atomic N adsorbed on Rh(111) precovered with 6.0 Cl per nm², 1.01 nm² cell by rev-vdW-DF2 => shortest bond from adsorbate N to surface Rh 1.86 Å